Computed values

The initial uptake of tricarbonyl(trimethylenemethane)ruthenium with no inhibitor on Cu(100), with half a layer of Cl in fourfold hollows (c(2×2)) versus amorphous SiO2 with 4.1 OH per nm² (precursor at 10 Pa) was studied in transition-state theory on optB88-vdW//r²SCAN+rVV10 (no better than guessing on published processes) (remark: r2SCAN+rVV10 missed its lab check on sticking probabilities; first steps on ideal surfaces, not a film's selectivity; one patch of a glass that a learned potential made; the reference surface relaxed to a lower form; the slab has a lower form; this approach missed its lab check on selectivity; uptake on Cl-covered Cu may be too high), where its log10 of the uptake rate on Cl-covered Cu over that on SiO2 (150 °C) equals -14.9.